Within r2SCAN+rVV10, the reaction H2 → H* + H* (dissociative adsorption) on bare Co(0001) (0.84 nm² cell) is found to have a zero-point energy correction to the activation energy from the adsorbed state of -0.09 eV, a zero-point energy correction to the transition-state energy relative to the separated reactants of -0.01 eV, a ZPE correction to the adsorption energy of the unreacted adsorbed state of 0.09 eV and a change in zero-point energy from the separated reactants to the product of 0.10 eV.
(La, Al) co-substituted perovskite SrTiO3 (1 La on Sr sites and 1 Al on Ti sites per 4 formula units) (coherent epitaxial (111) film on SrRuO3, most stable of the arrangements tested, P1 structure) was studied in DD-PBE0 on r2SCAN+rVV10 geometries (remark: not checked against measurements; for one orientation of the dopants), where its theoretical band gap equals 3.53 eV.
Within r2SCAN+rVV10//rev-vdW-DF2, AlH2F on Al/Ir-terminated IrAl(110) (remark: the same calculation in rev-vdW-DF2 missed its lab check; a bond is so stretched that an adsorbate may be little more than its pieces) is found to have an adsorption energy, with more negative values meaning stronger binding of -4.16 eV and a formation energy referenced to solid Al and gas-phase HF and H2 of -4.48 eV.
The reaction O-[C4H12NSi]* + Mo(NtBu)2(NMe2)2 → O-Mo(NtBu)2(NMe2)* + [C4H12NSi]NMe2 (Mo(NtBu)2(NMe2)2 = bis(tert-butylimido)bis(dimethylamido)molybdenum) at a full inhibitor layer of bis(dimethylamino)dimethylsilane (bound by SiMe2(NMe2)2 + H* → SiC4H12N* + C2H7N; 1.8 per nm²) on amorphous Al2O3 surface with an OH density of 7.2 nm⁻² (lateral cell area: 1.11 nm²) was studied in rev-vdW-DF2//r2SCAN+rVV10 (remark: not checked against measurements; a higher saddle may lie on the way; an unconfirmed saddle; crowded by its periodic images; one patch of a glass that a learned potential made; the slab has a lower form), where its activation barrier relative to the adsorbed state equals 3.47 eV.
Within PBE0-D3(BJ)//ωB97X-D3(BJ), the gas-phase dissociative electron attachment e⁻ + PO(OMe)2 → P(OMe)2 + O⁻ (remark: not checked against measurements) is found to have a thermochemical threshold at 0 K of 3.96 eV.
a single Ru adatom at a B-type step on Ru(0001) was studied in transition-state theory on r2SCAN+rVV10 with PBEsol's prefactor (remark: this method missed its lab check on barriers; the program warned about an electronic state; functionals disagree on its spin; the slab's magnetism may be an artefact), where its hopping rate per path for step descent at 25 °C equals 180 s⁻¹, its hopping rate per path for step descent at 100 °C equals 20000 s⁻¹, its hopping rate per path for step descent at 250 °C equals 4.3e+06 s⁻¹ and its hopping rate per path for step descent at 400 °C equals 8.4e+07 s⁻¹.
Within rev-vdW-DF2//r2SCAN+rVV10, the ligand transfer F* + Al(CH3)3 → CH3* + AlF(CH3)2, which hands CH3 to a top Hf atom (originally bonded to 5 F and 1 O) on amorphous HfO2 with 6.7 F per nm² (1.19 nm² cell) (remark: r2SCAN+rVV10 missed its lab check on barriers; a higher saddle may lie on the way; a lower path may exist; one patch of a glass that a learned potential made; the surface is metastable, as it has a lower form) is found to have an Ea from the adsorbed state of 0.66 eV, an apparent activation barrier relative to the separated reactants of -0.30 eV, a reverse barrier from the adsorbed products of 0.90 eV and a max_(i<j) (Ej − Ei) along the reaction path, including desorption of 1.37 eV.
SiMe2(NMe2)2 adsorbed on α-cristobalite SiO2(101) with 2.4 OSiMe3 and 2.4 OH per nm² (coverage 0.61 per nm², intact) was studied in rev-vdW-DF2//r2SCAN+rVV10 (remark: not checked against measurements; one of several forms of this termination), where its Ead (negative values indicate attraction to the surface) equals -0.52 eV.
Within rev-vdW-DF2 with spin-orbit coupling, an antiparallel bilayer of GaS on H-MoTe2 in AbA BaaB stacking (stacking listed bottom to top, anions in uppercase, layers strained to a common in-plane lattice constant) (remark: not checked against measurements) is found to have a theoretical band gap of 0.94 eV.
The band of the symmetric Si-Cl stretch of Cl bonded to Si (mixed with the Ge-Si stretch of Si bonded to three Cl and Ge; skeletal bend at Si bonded to three Cl and Ge; one mode per cell) at the reacting site after the step SiCl2(g) + Cl* → SiCl3* (at a surface Ge atom next to Ge) on Cl-passivated Si(001)-2×1 (lateral cell size 2.4 nm²) was studied in rev-vdW-DF2 (remark: the product may have lower forms), where its average bond length for the stretching mode equals 2.052 angstrom.
Within ωB97M-V without VV10//ωB97X-D3(BJ), gaseous ReCl2 (name: rhenium dichloride) is found to have an electric dipole moment of 0.00 D.
An H atom (of a hydroxyl; nearest O at 0.970 and 2.42 Å; its O has In at 2.15 Å (which has 6 O), In at 2.16 Å (5 O), In at 2.64 Å (6 O)) at interstitial H (charge +1; as a hydroxyl; nearest metals In at 2.5 Å, In at 2.6 Å, In at 2.9 Å, In at 3.2 Å and Zn at 3.2 Å) in indium zinc oxide (amorphous, 1 In per 1 Zn) was studied in LAK on r2SCAN geometries (remark: such values missed their lab check, which had only other elements; a learned potential made the glass; includes a lasting rearrangement of the glass), where its ²H quadrupole coupling constant C_Q equals 0.290 MHz and its quadrupole asymmetry parameter η equals 0.05.
Within LAK on r2SCAN geometries, an O atom (bonded to 2 In and 1 Zn; 1.61 Å from the defect) at an O vacancy holding two H (charge +2; as one H on metal and a hydroxyl; the missing O was bonded to 2 In and 2 Zn; nearest metals In at 2.2 Å, In at 2.6 Å, Zn at 2.7 Å, Zn at 3.0 Å and In at 3.8 Å) in amorphous mixed oxide of indium, gallium and zinc in the atomic proportions 2:1:2 (remark: such values missed their lab check; a learned potential made the glass; the structure isn't a minimum in HSE06) is found to have a ¹⁷O quadrupole coupling C_Q (eQV_zz/h) of 3.76 MHz.
Within HSE06 on r2SCAN+rVV10 geometries, rock salt AlN with Sc on 27.1% of the cation sites (stress-free, one quasi-random Al35Sc13N48 cell) (remark: this method missed its lab check) is found to have a theoretical band gap (counting any defect levels) of 2.80 eV.
HCl-adsorbed InP(110) (surface density 2.0 HCl nm⁻², no preadsorbed species) (lateral cell area of 1.47 nm²) was studied in RPBE//r2SCAN+rVV10 (remark: r2SCAN+rVV10 missed its lab check on level shifts), where its vacuum level shift relative to the unmodified surface, referenced to the electrostatic potential deep in the slab equals 0.75 eV.
Within rev-vdW-DF2, dmap adsorbed on Ni/Si-terminated NiSi(111) precovered with 10.4 O per nm² (1.16 nm² cell, dmap: 1-dimethylamino-2-propoxide) (remark: this method missed its lab check on clean surfaces; the surface itself rearranges; the layer rearranges into a lower form than its reference; the layer has a lower arrangement that the search missed; the search may have missed a lower arrangement of the layer; may include a further rebuilding of the surface) is found to have a formation energy w.r.t. CH4(g) + H2O(g) + NH3(g) + H2(g) of 1.93 eV and a coverage-induced change in adsorption energy from the clean surface (positive if weaker) of -0.47 eV.